DFT results

## monoclinic HfO2 (P21/c), point defect Ag_i
DFT (r2SCAN) results
remark: this charge state isn't settled
Bader charge of the Ag atom (defect charge -2): -0.52 e
Bader charge of the Ag atom (defect charge -3): -0.74 e